Calculated properties

- Cu2MgAsSe4 (space group No. 121): r2SCAN reflectivity at 450 nm 30 %, reflectivity at 550 nm 35 %, reflectivity at 633 nm 31 %, reflectivity at 650 nm 30 %
- intermetallic Sc4IrCu2Al (space group No. 166): r2SCAN reflectivity at 450 nm 45 %, reflectivity at 550 nm 46 %, reflectivity at 633 nm 49 %, reflectivity at 650 nm 49 %
- strontium palladium germanide Sr4Pd3Ge (space group No. 25): r2SCAN reflectivity at 450 nm 37 %, reflectivity at 550 nm 48 %, reflectivity at 633 nm 47 %, reflectivity at 650 nm 46 %
- strontium lanthanum zinc arsenide Sr2LaZn2As4 (space group No. 12): r2SCAN+rVV10 reflectivity at 450 nm 42 %, reflectivity at 550 nm 38 %, reflectivity at 633 nm 33 %, reflectivity at 650 nm 33 %
- ScPd5 (space group P-62m): r2SCAN reflectivity at 450 nm 53 %, reflectivity at 550 nm 60 %, reflectivity at 633 nm 62 %, reflectivity at 650 nm 62 %
- intermetallic YTi4Co5 (space group No. 123): r2SCAN reflectivity at 450 nm 54 %, reflectivity at 550 nm 49 %, reflectivity at 633 nm 50 %, reflectivity at 650 nm 50 %
- intermetallic SrPd4CuIn2 (space group No. 166): r2SCAN reflectivity at 450 nm 48 %, reflectivity at 550 nm 56 %, reflectivity at 633 nm 64 %, reflectivity at 650 nm 65 %
- magnesium platinum silicide MgPt2Si (space group No. 63): r2SCAN reflectivity at 450 nm 48 %, reflectivity at 550 nm 48 %, reflectivity at 633 nm 51 %, reflectivity at 650 nm 53 %
- La2Ru2Ge2C (space group No. 12): r2SCAN reflectivity at 450 nm 42 %, reflectivity at 550 nm 46 %, reflectivity at 633 nm 44 %, reflectivity at 650 nm 44 %
- intermetallic HfPt9Ga2 (space group No. 123): r2SCAN reflectivity at 450 nm 64 %, reflectivity at 550 nm 61 %, reflectivity at 633 nm 57 %, reflectivity at 650 nm 57 %
- Sr2AgAu3In4 (space group P-4m2): r2SCAN reflectivity at 450 nm 59 %, reflectivity at 550 nm 71 %, reflectivity at 633 nm 72 %, reflectivity at 650 nm 70 %
- Ca2Pt3CuSn4 (space group P-4m2): r2SCAN reflectivity at 450 nm 47 %, reflectivity at 550 nm 60 %, reflectivity at 633 nm 63 %, reflectivity at 650 nm 63 %
- intermetallic LaGaAl2 (space group No. 40): r2SCAN reflectivity at 450 nm 60 %, reflectivity at 550 nm 62 %, reflectivity at 633 nm 65 %, reflectivity at 650 nm 65 %
- actinium thorium phosphide Ac4ThP5 (space group No. 87): r2SCAN+rVV10 reflectivity at 450 nm 29 %, reflectivity at 550 nm 32 %, reflectivity at 633 nm 31 %, reflectivity at 650 nm 31 %
- gallium zirconium sulfide GaZr5S8 (space group No. 12): r2SCAN reflectivity at 450 nm 26 %, reflectivity at 550 nm 20 %, reflectivity at 633 nm 22 %, reflectivity at 650 nm 23 %
- intermetallic La2Cu3Ga5 (space group No. 72): r2SCAN reflectivity at 450 nm 51 %, reflectivity at 550 nm 52 %, reflectivity at 633 nm 53 %, reflectivity at 650 nm 52 %
- TiMo3 (space group P21/m): r2SCAN reflectivity at 450 nm 59 %, reflectivity at 550 nm 60 %, reflectivity at 633 nm 62 %, reflectivity at 650 nm 62 %
- SrAu5In (space group I-4m2): r2SCAN reflectivity at 450 nm 58 %, reflectivity at 550 nm 69 %, reflectivity at 633 nm 68 %, reflectivity at 650 nm 67 %
- Ca3IrAl3Si2 (space group P-62m): r2SCAN reflectivity at 450 nm 44 %, reflectivity at 550 nm 49 %, reflectivity at 633 nm 47 %, reflectivity at 650 nm 47 %
- rubidium lanthanum thorium sulfide Rb2LaThS4 (space group No. 10): r2SCAN+rVV10 reflectivity at 450 nm 14 %, reflectivity at 550 nm 12 %, reflectivity at 633 nm 15 %, reflectivity at 650 nm 14 %
- TbPt2Sn (space group P63/mmc): r2SCAN reflectivity at 450 nm 34 %, reflectivity at 550 nm 40 %, reflectivity at 633 nm 52 %, reflectivity at 650 nm 53 %
- intermetallic Hf8Al (space group No. 139): r2SCAN reflectivity at 450 nm 48 %, reflectivity at 550 nm 54 %, reflectivity at 633 nm 60 %, reflectivity at 650 nm 61 %
- HfMn3B2 (space group P6/mmm): r2SCAN reflectivity at 450 nm 47 %, reflectivity at 550 nm 48 %, reflectivity at 633 nm 51 %, reflectivity at 650 nm 52 %
- Ti3Ru2Sn3 (space group P-62m): r2SCAN reflectivity at 450 nm 54 %, reflectivity at 550 nm 58 %, reflectivity at 633 nm 57 %, reflectivity at 650 nm 57 %
- RhGa6 (space group C2/c): r2SCAN reflectivity at 450 nm 66 %, reflectivity at 550 nm 67 %, reflectivity at 633 nm 68 %, reflectivity at 650 nm 68 %
- TbCd2 (space group P6/mmm): r2SCAN reflectivity at 450 nm 42 %, reflectivity at 550 nm 46 %, reflectivity at 633 nm 57 %, reflectivity at 650 nm 59 %
- calcium gold nitride Ca2AuN (space group No. 63): r2SCAN reflectivity at 450 nm 46 %, reflectivity at 550 nm 44 %, reflectivity at 633 nm 45 %, reflectivity at 650 nm 45 %
- YPd2CuAl4 (space group R-3m): r2SCAN reflectivity at 450 nm 44 %, reflectivity at 550 nm 50 %, reflectivity at 633 nm 53 %, reflectivity at 650 nm 55 %
- intermetallic Fe3Co (space group No. 166): r2SCAN reflectivity at 450 nm 54 %, reflectivity at 550 nm 54 %, reflectivity at 633 nm 54 %, reflectivity at 650 nm 54 %
- platinum silver arsenide Pt5AgAs (space group No. 123): r2SCAN reflectivity at 450 nm 57 %, reflectivity at 550 nm 66 %, reflectivity at 633 nm 70 %, reflectivity at 650 nm 71 %
- intermetallic BaSr2Ga2Sn2 (space group No. 71): r2SCAN reflectivity at 450 nm 46 %, reflectivity at 550 nm 46 %, reflectivity at 633 nm 42 %, reflectivity at 650 nm 42 %
- intermetallic Ti4Mo3Cu (space group No. 47): r2SCAN reflectivity at 450 nm 55 %, reflectivity at 550 nm 58 %, reflectivity at 633 nm 59 %, reflectivity at 650 nm 59 %